rock-salt-structured MgO with Mg-site Ca substitution (4 in 16 f.u.) (SG P1, 1 SQS cell, unstressed, pc axes a ≤ b ≤ c) was studied in PBEsol (remark: the same calculation in r2SCAN+rVV10 missed its lab check), where its soft-mode frequency along a equals 310 cm-1, its soft-mode frequency along b equals 164 cm-1, its soft-mode frequency along c equals 242 cm-1, its soft-mode share of the ionic permittivity along a equals 0.08, its soft-mode share of the ionic permittivity along b equals 0.17 and its soft-mode share of the ionic permittivity along c equals 0.23. Within LDA, (Er + Ta)-doped rutile TiO2 (8-f.u. cell, Ti sites substituted with 1 Er and 1 Ta) (minimum-energy configuration among those examined, no residual stress, sp. gr. Cm, rutile parent-cell axes (a ≤ b)) (remark: the same calculation in r2SCAN+rVV10 missed its lab check; the cell is polar, so this may be a frozen ferroelectric's response; undoped rutile TiO2 comes out much too soft) is found to have a soft-mode frequency along a of 45 cm-1, a soft-mode frequency along b of 45 cm-1, a soft-mode frequency along c of 90 cm-1, a soft-mode share of the ionic permittivity along a of 0.16, a soft-mode share of the ionic permittivity along b of 0.16 and a soft-mode share of the ionic permittivity along c of 0.38. Sr4Ti3O10 (Ruddlesden-Popper) ((001) film clamped to the lattice of SrMoO3, space group Aea2, the ideal Ruddlesden-Popper cell's axes a ≤ b) was studied in r²SCAN+rVV10 (remark: this method missed its lab check; the cell is polar, so this may be a frozen ferroelectric's response; its symmetry isn't settled; r2SCAN+rVV10 missed a lab check of how strain shifts anatase's soft mode), where its soft-mode frequency along a equals 101 cm-1, its soft-mode frequency along b equals 101 cm-1, its soft-mode frequency along c equals 180 cm-1, its soft-mode share of the ionic permittivity along a equals 0.56, its soft-mode share of the ionic permittivity along b equals 0.56 and its soft-mode share of the ionic permittivity along c equals 0.27. rutile TiO2 with 4 Al for Ti and 2 O vacancies in 12 formula units (lowest arrangement found, stress-free, space group Pmma, the ideal rutile cell's axes a ≤ b) was studied in LDA (remark: the same calculation in r2SCAN+rVV10 missed its lab check; undoped rutile TiO2 comes out much too soft), where its soft-mode frequency along a equals 132 cm-1, its soft-mode frequency along b equals 132 cm-1, its soft-mode frequency along c equals 174 cm-1, its soft-mode share of the ionic permittivity along a equals 0.10, its soft-mode share of the ionic permittivity along b equals 0.10 and its soft-mode share of the ionic permittivity along c equals 0.33. perovskite SrTiO3:Ba (3 Ba_Sr per 4 f.u.) (lowest arrangement found, (001) film at +2% biaxial strain, space group Pmm2, pseudocubic axes a ≤ b) was studied in LDA (remark: the same calculation in r2SCAN+rVV10 missed its lab check; for one orientation of the dopants; the cell is polar, so this may be a frozen ferroelectric's response; r2SCAN+rVV10 missed a lab check of how strain shifts anatase's soft mode; omits the quantum motion that keeps real SrTiO3 non-polar), where its soft-mode frequency along a equals 81 cm-1, its soft-mode frequency along b equals 81 cm-1, its soft-mode frequency along c equals 132 cm-1, its soft-mode share of the ionic permittivity along a equals 0.10, its soft-mode share of the ionic permittivity along b equals 0.10 and its soft-mode share of the ionic permittivity along c equals 0.10. rutile TiO2 with 1 Pb for Ti and 2 interstitial H in 8 formula units (lowest arrangement found, stress-free, space group Cm, the ideal rutile cell's axes a ≤ b) was studied in r²SCAN+rVV10 (remark: this method missed its lab check; undoped rutile TiO2 comes out much too soft), where its soft-mode frequency along a equals 221 cm-1, its soft-mode frequency along b equals 221 cm-1, its soft-mode frequency along c equals 160 cm-1, its soft-mode share of the ionic permittivity along a equals 0.14, its soft-mode share of the ionic permittivity along b equals 0.20 and its soft-mode share of the ionic permittivity along c equals 0.11. Within LDA, SrHfO3 perovskite with 2 Ga on Hf sites and 1 oxygen vacancy per 8 f.u. (lowest arrangement found, stress-free, space group Amm2, pseudocubic axes a ≤ b ≤ c) (remark: the same calculation in r2SCAN+rVV10 missed its lab check; its symmetry isn't settled) is found to have a soft-mode frequency along a of 69 cm-1, a soft-mode frequency along b of 69 cm-1, a soft-mode frequency along c of 129 cm-1, a soft-mode share of the ionic permittivity along a of 0.16, a soft-mode share of the ionic permittivity along b of 0.16 and a soft-mode share of the ionic permittivity along c of 0.20. Within r²SCAN+rVV10, Ca2ZrO4 (Ruddlesden-Popper) (stress-free, space group Pbca, the ideal Ruddlesden-Popper cell's axes a ≤ b) (remark: this method missed its lab check) is found to have a soft-mode frequency along a of 104 cm-1, a soft-mode frequency along b of 104 cm-1, a soft-mode frequency along c of 199 cm-1, a soft-mode share of the ionic permittivity along a of 0.12, a soft-mode share of the ionic permittivity along b of 0.12 and a soft-mode share of the ionic permittivity along c of 0.27. Within r²SCAN+rVV10, perovskite SrTiO3:Zn (1 Zn_Sr per 4 f.u.) (stress-free, space group Pm, pseudocubic axes a ≤ b ≤ c) (remark: this method missed its lab check; the cell is polar, so this may be a frozen ferroelectric's response; omits the quantum motion that keeps real SrTiO3 non-polar) is found to have a soft-mode frequency along a of 111 cm-1, a soft-mode frequency along b of 109 cm-1, a soft-mode frequency along c of 183 cm-1, a soft-mode share of the ionic permittivity along a of 0.13, a soft-mode share of the ionic permittivity along b of 0.41 and a soft-mode share of the ionic permittivity along c of 0.20. Within PBEsol, Sr5Ti4O13 (Ruddlesden-Popper) ((001) film at -2% biaxial strain, space group Ccce, the ideal Ruddlesden-Popper cell's axes a ≤ b) (remark: the same calculation in r2SCAN+rVV10 missed its lab check; r2SCAN+rVV10 missed a lab check of how strain shifts anatase's soft mode) is found to have a soft-mode frequency along a of 124 cm-1, a soft-mode frequency along b of 124 cm-1, a soft-mode frequency along c of 89 cm-1, a soft-mode share of the ionic permittivity along a of 0.28, a soft-mode share of the ionic permittivity along b of 0.28 and a soft-mode share of the ionic permittivity along c of 0.11. perovskite SrTiO3:Ba (6 Ba_Sr per 8 f.u.) (single SQS realization, lattice and atoms fully relaxed at zero pressure, Cm, axes apc ≤ bpc ≤ cpc) was studied in PBEsol (remark: the same calculation in r2SCAN+rVV10 missed its lab check; the cell is polar, so this may be a frozen ferroelectric's response; omits the quantum motion that keeps real SrTiO3 non-polar), where its soft-mode frequency along a equals 152 cm-1, its soft-mode frequency along b equals 153 cm-1, its soft-mode frequency along c equals 153 cm-1, its soft-mode share of the ionic permittivity along a equals 0.33, its soft-mode share of the ionic permittivity along b equals 0.21 and its soft-mode share of the ionic permittivity along c equals 0.21. TiO2 in the rutile structure with Be on 1 of the Ti sites and F on 2 of the O sites in 8 formula units (minimum-energy configuration among those examined, no residual stress, sp. gr. Cm, rutile parent-cell axes (a ≤ b)) was studied in r²SCAN+rVV10 (remark: this method missed its lab check; the cell is polar, so this may be a frozen ferroelectric's response; undoped rutile TiO2 comes out much too soft), where its soft-mode frequency along a equals 87 cm-1, its soft-mode frequency along b equals 126 cm-1, its soft-mode frequency along c equals 97 cm-1, its soft-mode share of the ionic permittivity along a equals 0.18, its soft-mode share of the ionic permittivity along b equals 0.17 and its soft-mode share of the ionic permittivity along c equals 0.17. Within PBEsol, perovskite-type SrTiO3 in which lanthanum replaces 1 of the strontium atoms and nitrogen replaces 1 of the oxygen atoms in 4 formula units (most stable configuration found, fully relaxed, P1 symmetry, pseudocubic a ≤ b ≤ c) (remark: the same calculation in r2SCAN+rVV10 missed its lab check; the cell is polar, so this may be a frozen ferroelectric's response; omits the quantum motion that keeps real SrTiO3 non-polar) is found to have a soft-mode frequency along a of 78 cm-1, a soft-mode frequency along b of 131 cm-1, a soft-mode frequency along c of 65 cm-1, a soft-mode share of the ionic permittivity along a of 0.11, a soft-mode share of the ionic permittivity along b of 0.44 and a soft-mode share of the ionic permittivity along c of 0.14. Within PBEsol, gallium- and antimony-doped TiO2 anatase (4 Ga and 4 Sb in place of titanium in 8 formula units) (space group P2/c, lowest-energy configuration sampled, fully relaxed at zero pressure, a ≤ b in the parent anatase frame) (remark: the same calculation in r2SCAN+rVV10 missed its lab check) is found to have a soft-mode frequency along a of 224 cm-1, a soft-mode frequency along b of 224 cm-1, a soft-mode frequency along c of 441 cm-1, a soft-mode share of the ionic permittivity along a of 0.25, a soft-mode share of the ionic permittivity along b of 0.25 and a soft-mode share of the ionic permittivity along c of 0.72. Within PBEsol, perovskite-phase PbTiO3 (+1% biaxial strain in the (001) film plane, Amm2 symmetry, axes of the pseudocubic cell with a ≤ b) (remark: the same calculation in r2SCAN+rVV10 missed its lab check; the cell is polar, so this may be a frozen ferroelectric's response; r2SCAN+rVV10 missed a lab check of how strain shifts anatase's soft mode) is found to have a soft-mode frequency along a of 43 cm-1, a soft-mode frequency along b of 43 cm-1, a soft-mode frequency along c of 66 cm-1, a soft-mode share of the ionic permittivity along a of 0.90, a soft-mode share of the ionic permittivity along b of 0.90 and a soft-mode share of the ionic permittivity along c of 0.76. Within LDA, perovskite-type CaTiO3 in which tantalum replaces 1 of the titanium atoms and nitrogen replaces 1 of the oxygen atoms in 8 formula units (most stable configuration found, fully relaxed, P1 symmetry, pseudocubic a ≤ b ≤ c) (remark: the same calculation in r2SCAN+rVV10 missed its lab check; functionals disagree on how polar it is; the cell is polar, so this may be a frozen ferroelectric's response) is found to have a soft-mode frequency along a of 48 cm-1, a soft-mode frequency along b of 48 cm-1, a soft-mode frequency along c of 48 cm-1, a soft-mode share of the ionic permittivity along a of 0.13, a soft-mode share of the ionic permittivity along b of 0.20 and a soft-mode share of the ionic permittivity along c of 0.66. Within PBEsol, Sr-doped rutile TiO2 with 1 Sr replacing Ti and 2 interstitial H per 8 formula units (minimum-energy configuration among those examined, no residual stress, sp. gr. Cm, rutile parent-cell axes (a ≤ b)) (remark: the same calculation in r2SCAN+rVV10 missed its lab check; the rutile cell is partly reconstructed; functionals disagree on how polar it is; undoped rutile TiO2 comes out much too soft) is found to have a soft-mode frequency along a of 61 cm-1, a soft-mode frequency along b of 90 cm-1, a soft-mode frequency along c of 223 cm-1, a soft-mode share of the ionic permittivity along a of 0.16, a soft-mode share of the ionic permittivity along b of 0.11 and a soft-mode share of the ionic permittivity along c of 0.14. perovskite CaHfO3 ((001) film at -1% biaxial strain, space group P21/m, pseudocubic axes a ≤ b) was studied in LDA (remark: the same calculation in r2SCAN+rVV10 missed its lab check; r2SCAN+rVV10 missed a lab check of how strain shifts anatase's soft mode), where its soft-mode frequency along a equals 192 cm-1, its soft-mode frequency along b equals 90 cm-1, its soft-mode frequency along c equals 113 cm-1, its soft-mode share of the ionic permittivity along a equals 0.24, its soft-mode share of the ionic permittivity along b equals 0.18 and its soft-mode share of the ionic permittivity along c equals 0.10. perovskite SrTiO3:Zr (1 Zr_Ti per 4 f.u.) ((001) thin film with in-plane lattice fixed to that of LaNiO3, P4 symmetry, pseudocubic notation with a ≤ b) was studied in PBEsol (remark: the same calculation in r2SCAN+rVV10 missed its lab check; for one orientation of the dopants; the cell is polar, so this may be a frozen ferroelectric's response; r2SCAN+rVV10 missed a lab check of how strain shifts anatase's soft mode; omits the quantum motion that keeps real SrTiO3 non-polar), where its soft-mode frequency along a equals 145 cm-1, its soft-mode frequency along b equals 145 cm-1, its soft-mode frequency along c equals 134 cm-1, its soft-mode share of the ionic permittivity along a equals 0.15, its soft-mode share of the ionic permittivity along b equals 0.15 and its soft-mode share of the ionic permittivity along c equals 0.37. the Ruddlesden-Popper phase Sr2TiO4 with 1 La-for-Sr and 1 Al-for-Ti substitutions per 4 formula units (lowest arrangement found, stress-free, space group Pmm2, the ideal Ruddlesden-Popper cell's axes a ≤ b) was studied in r²SCAN+rVV10 (remark: this method missed its lab check), where its soft-mode frequency along a equals 169 cm-1, its soft-mode frequency along b equals 169 cm-1, its soft-mode frequency along c equals 229 cm-1, its soft-mode share of the ionic permittivity along a equals 0.20, its soft-mode share of the ionic permittivity along b equals 0.20 and its soft-mode share of the ionic permittivity along c equals 0.35. Within r²SCAN+rVV10, Sr4Ti3O10 (Ruddlesden-Popper) ((001) film at -2% biaxial strain, space group Cmce, the ideal Ruddlesden-Popper cell's axes a ≤ b) (remark: this method missed its lab check; r2SCAN+rVV10 missed a lab check of how strain shifts anatase's soft mode) is found to have a soft-mode frequency along a of 161 cm-1, a soft-mode frequency along b of 161 cm-1, a soft-mode frequency along c of 195 cm-1, a soft-mode share of the ionic permittivity along a of 0.24, a soft-mode share of the ionic permittivity along b of 0.24 and a soft-mode share of the ionic permittivity along c of 0.42. Ruddlesden-Popper Sr2TiO4 with 2 Ca for Sr in 4 formula units (lowest arrangement found, stress-free, space group Cm, the ideal Ruddlesden-Popper cell's axes a ≤ b) was studied in PBEsol (remark: the same calculation in r2SCAN+rVV10 missed its lab check; its symmetry isn't settled), where its soft-mode frequency along a equals 126 cm-1, its soft-mode frequency along b equals 28 cm-1, its soft-mode frequency along c equals 227 cm-1, its soft-mode share of the ionic permittivity along a equals 0.30, its soft-mode share of the ionic permittivity along b equals 0.33 and its soft-mode share of the ionic permittivity along c equals 0.10. Within PBEsol, Al-doped, O-deficient anatase TiO2 (2 Al_Ti + 1 V_O in 8 f.u.) (one SQS supercell relaxed to zero stress, P-1 symmetry, parent anatase axes, a ≤ b) (remark: the same calculation in r2SCAN+rVV10 missed its lab check; the anatase cell is partly reconstructed) is found to have a soft-mode frequency along a of 355 cm-1, a soft-mode frequency along b of 66 cm-1, a soft-mode frequency along c of 66 cm-1, a soft-mode share of the ionic permittivity along a of 0.11, a soft-mode share of the ionic permittivity along b of 0.16 and a soft-mode share of the ionic permittivity along c of 0.12. a (001) superlattice of rock-salt SrO and BaO (2 and 2 cation planes in turn, stress-free, space group P4/nmm, pseudocubic axes a ≤ b) was studied in LDA (remark: the same calculation in r2SCAN+rVV10 missed its lab check), where its soft-mode frequency along a equals 136 cm-1, its soft-mode frequency along b equals 136 cm-1, its soft-mode frequency along c equals 120 cm-1, its soft-mode share of the ionic permittivity along a equals 0.80, its soft-mode share of the ionic permittivity along b equals 0.80 and its soft-mode share of the ionic permittivity along c equals 0.65. perovskite SrTiO3:Ba (1 Ba_Sr per 4 f.u.) (stress-free, space group Pmm2, pseudocubic axes a ≤ b ≤ c) was studied in LDA (remark: the same calculation in r2SCAN+rVV10 missed its lab check; a lower form of the perovskite cell exists; the cell is polar, so this may be a frozen ferroelectric's response; its symmetry isn't settled; omits the quantum motion that keeps real SrTiO3 non-polar), where its soft-mode frequency along a equals 29 cm-1, its soft-mode frequency along b equals 72 cm-1, its soft-mode frequency along c equals 72 cm-1, its soft-mode share of the ionic permittivity along a equals 0.99, its soft-mode share of the ionic permittivity along b equals 0.60 and its soft-mode share of the ionic permittivity along c equals 0.60. Within r²SCAN+rVV10, perovskite SrTiO3:Ba (3 Ba_Sr per 4 f.u.) (lowest arrangement found, (001) film clamped to the lattice of LaNiO3, space group P4mm, pseudocubic axes a ≤ b) (remark: this method missed its lab check; for one orientation of the dopants; the cell is polar, so this may be a frozen ferroelectric's response; r2SCAN+rVV10 missed a lab check of how strain shifts anatase's soft mode; omits the quantum motion that keeps real SrTiO3 non-polar) is found to have a soft-mode frequency along a of 227 cm-1, a soft-mode frequency along b of 227 cm-1, a soft-mode frequency along c of 170 cm-1, a soft-mode share of the ionic permittivity along a of 0.70, a soft-mode share of the ionic permittivity along b of 0.70 and a soft-mode share of the ionic permittivity along c of 0.54. Within LDA, rutile-structured TiO2 ((001) film, in-plane lattice parameters shifted 50% of the way to those of SnO2, space group I-4, axes a ≤ b as in the ideal rutile cell) (remark: the same calculation in r2SCAN+rVV10 missed its lab check; its symmetry isn't settled; r2SCAN+rVV10 missed a lab check of how strain shifts anatase's soft mode; undoped rutile TiO2 comes out much too soft) is found to have a soft-mode frequency along a of 107 cm-1, a soft-mode frequency along b of 107 cm-1, a soft-mode frequency along c of 108 cm-1, a soft-mode share of the ionic permittivity along a of 0.30, a soft-mode share of the ionic permittivity along b of 0.30 and a soft-mode share of the ionic permittivity along c of 0.99. perovskite CaTiO3:Zr (3 Zr_Ti per 8 f.u.) (SG P1, 1 SQS cell, unstressed, pc axes a ≤ b ≤ c) was studied in PBEsol (remark: the same calculation in r2SCAN+rVV10 missed its lab check; the cell is polar, so this may be a frozen ferroelectric's response), where its soft-mode frequency along a equals 78 cm-1, its soft-mode frequency along b equals 107 cm-1, its soft-mode frequency along c equals 212 cm-1, its soft-mode share of the ionic permittivity along a equals 0.13, its soft-mode share of the ionic permittivity along b equals 0.17 and its soft-mode share of the ionic permittivity along c equals 0.12. rock-salt MgO with 4 Be for Mg in 16 formula units (one quasi-random cell, (111) film clamped to the lattice of VN, space group P1, pseudocubic axes a ≤ b ≤ c) was studied in PBEsol (remark: the same calculation in r2SCAN+rVV10 missed its lab check; for one orientation of the dopants; r2SCAN+rVV10 missed a lab check of how strain shifts anatase's soft mode), where its soft-mode frequency along a equals 409 cm-1, its soft-mode frequency along b equals 409 cm-1, its soft-mode frequency along c equals 420 cm-1, its soft-mode share of the ionic permittivity along a equals 0.07, its soft-mode share of the ionic permittivity along b equals 0.13 and its soft-mode share of the ionic permittivity along c equals 0.13. rutile-structured TiO2 (I212121 phase, (001) thin film with +0.5% in-plane biaxial strain, axes as in undistorted rutile, a ≤ b) was studied in r²SCAN+rVV10 (remark: this method missed its lab check; its symmetry isn't settled; r2SCAN+rVV10 missed a lab check of how strain shifts anatase's soft mode; undoped rutile TiO2 comes out much too soft), where its soft-mode frequency along a equals 103 cm-1, its soft-mode frequency along b equals 103 cm-1, its soft-mode frequency along c equals 100 cm-1, its soft-mode share of the ionic permittivity along a equals 0.50, its soft-mode share of the ionic permittivity along b equals 0.50 and its soft-mode share of the ionic permittivity along c equals 1. Within LDA, perovskite SrTiO3:Zr (1 Zr_Ti per 4 f.u.) (coherently strained (110) film, biaxial ε∥ = 0%, P1 symmetry, referred to pseudocubic axes with b ≥ a) (remark: the same calculation in r2SCAN+rVV10 missed its lab check; for one orientation of the dopants; the cell is polar, so this may be a frozen ferroelectric's response; r2SCAN+rVV10 missed a lab check of how strain shifts anatase's soft mode; omits the quantum motion that keeps real SrTiO3 non-polar) is found to have a soft-mode frequency along a of 113 cm-1, a soft-mode frequency along b of 35 cm-1, a soft-mode frequency along c of 148 cm-1, a soft-mode share of the ionic permittivity along a of 0.11, a soft-mode share of the ionic permittivity along b of 0.20 and a soft-mode share of the ionic permittivity along c of 0.11. rutile-structured TiO2 ((110) film clamped to the lattice of RhO2, space group Cmm2, the ideal rutile cell's axes a ≤ b) was studied in LDA (remark: the same calculation in r2SCAN+rVV10 missed its lab check; the cell is polar, so this may be a frozen ferroelectric's response; r2SCAN+rVV10 missed a lab check of how strain shifts anatase's soft mode; undoped rutile TiO2 comes out much too soft), where its soft-mode frequency along a equals 123 cm-1, its soft-mode frequency along b equals 123 cm-1, its soft-mode frequency along c equals 129 cm-1, its soft-mode share of the ionic permittivity along a equals 0.66, its soft-mode share of the ionic permittivity along b equals 0.66 and its soft-mode share of the ionic permittivity along c equals 0.33.